{"formula": "monoclinic W₅AuBi", "sg": "Pm, #6", "xc": "DFT-r2SCAN", "density [g/cm³]": 16.71, "energy above competing phases [meV/atom]": 57, "cohesive energy [eV/atom]": 6.45, "states at Fermi level [per eV per atom]": 0.42}
{"formula": "Mn3C", "sg": "P6322", "xc": "DFT-r2SCAN", "bulk modulus [GPa]": 84}
{"formula": "orthorhombic HfFe₄Si₂(201) surface", "sg": "Pnnm, #58", "xc": "DFT-r2SCAN", "surface energy [J/m²]": 2.37}
{"formula": "triclinic BaPbCr₂O₅", "sg": "P1, #1", "xc": "r²SCAN+U", "net moment [μB per atom]": 0.00}
{"formula": "tetragonal Mn₂B(110) surface", "sg": "I4/mcm, #140", "xc": "DFT-r2SCAN", "surface energy [J/m²]": 2.71}
{"formula": "tetragonal Ti₅W₃In₂", "sg": "P4/nmm, #129", "xc": "DFT-r2SCAN", "remark": "the magnetic order is undecided", "net moment [μB per atom]": 0.00}
{"formula": "monoclinic FeF₄", "sg": "P2₁/c, #14", "xc": "r²SCAN+U", "bulk modulus [GPa]": 21}
{"formula": "monoclinic ZrTaCo₂(100) surface", "sg": "P2₁/m, #11", "case": "no spin", "xc": "DFT-PBEsol", "work function [eV]": 4.28}
{"formula": "orthorhombic CoPO₄", "sg": "Pnma, #62", "xc": "r²SCAN+U", "bulk modulus [GPa]": 64}
{"formula": "ReRuOsIr", "sg": "Amm2", "xc": "DFT-r2SCAN", "volume [Å³ per atom]": 14.0}
{"formula": "cubic Co₄B₆O₁₃", "sg": "I-43m, #217", "xc": "r²SCAN+U", "bulk modulus [GPa]": 197}
{"formula": "monoclinic Sn₂Ge", "sg": "C2/m, #12", "xc": "DFT-r2SCAN", "density [g/cm³]": 5.56, "energy above competing phases [meV/atom]": 34, "cohesive energy [eV/atom]": 3.43, "states at Fermi level [per eV per atom]": 0.02}